Simulation summary

N2H4* → NH2NH* + H* on Cp-precovered Ru(0001) (1.3 Cp/nm²), simulation cell of 1.59 nm² in the surface plane by optB88-vdW//rev-vdW-DF2 (remark: the same calculation in rev-vdW-DF2 missed its lab check on clean surfaces' barriers; any barrier to entering the layer is left out) -> apparent activation energy relative to the gas-phase reactant -0.45 eV
the reaction MoOCl4* → MoCl4* + O* on Mo(110) precovered with 10.7 O per nm², 1.12 nm² cell by optB88-vdW//rev-vdW-DF2 (remark: the same calculation in rev-vdW-DF2 missed its lab check on clean surfaces' barriers; the layer has a lower arrangement that the search missed; the barrier may be far too high, as the path may not begin at the reactant's lowest pose; the layer rearranges into a higher form than its reference, and a lower one may exist) -> apparent activation energy relative to the gas-phase reactant -1.99 eV, ΔΔE_TS (covered − clean, each vs. gas phase) 3.87 eV
elementary step O2* → 2O* on Rh(111) in the presence of 3.0 CH2CHCH2* per nm², simulation cell of 1.01 nm² in the surface plane by r2SCAN+rVV10//rev-vdW-DF2 (remark: the same calculation in rev-vdW-DF2 missed its lab check on clean surfaces' barriers; any barrier to entering the layer is left out; the slab's lower magnetic state isn't used) -> apparent activation energy relative to the gas-phase reactant -1.78 eV
bond cleavage in MoF6* forming MoF5* + F* on Si-terminated tetragonal MoSi2(112) after preadsorption of 9.7 F atoms nm⁻², simulation cell of 1.24 nm² in the surface plane by optB88-vdW//rev-vdW-DF2 (remark: the same calculation in rev-vdW-DF2 missed its lab check on clean surfaces' barriers; the barrier may be too high, as the path starts above the reactants' lowest state; the surface itself rearranges; the layer rearranges into a higher form than its reference, and a lower one may exist; may include a further rebuilding of the surface; any barrier to entering the layer is left out) -> apparent activation energy relative to the gas-phase reactant -0.81 eV
reaction Ir(MeCp)(chd)* → Ir(cyclo[CH2CHCHCHCHCH])(MeCp)* + H* on Ir(111) precovered with 7.4 O per nm², 1.61 nm² cell, chd: 1,3-cyclohexadiene by RPBE//rev-vdW-DF2 (remark: any barrier to entering the layer is left out) -> apparent activation energy relative to the gas-phase reactant 0.68 eV
reaction Cu(hfac)2* → Cu(hfac)* + hfac* on Al-terminated θ-CuAl2(001) precovered with 2.7 CH3 per nm², 1.83 nm² cell, hfac: hexafluoroacetylacetonate by rev-vdW-DF2 (remark: this method missed its lab check on clean surfaces' barriers; the saddle has no imaginary mode on a rigid slab; the surface itself rearranges) -> apparent activation energy relative to the gas-phase reactant -5.99 eV, ΔΔE_TS (covered − clean, each vs. gas phase) -0.19 eV